Computed values

compound  space group  functional  calculated E_gap [eV]
ordered Hg0.25Zn0.75S  R3m, #160  hybrid DFT (HSE06)  1.86